Calculated properties

Q: What does rev-vdW-DF2//r2SCAN+rVV10 give for the removal of one surface atom as PF3(g) on InP (110) surface, bare before adsorption, with 16.3 × 10¹⁴ F atoms/cm² adsorbed (1.47 nm² cell) (remark: not checked against measurements; a rebuilt layer, which a real surface needn't reach; an upper bound)?
A: The removal energy (at the easiest site found, with any ligands taken from the surface) is 0.30 eV.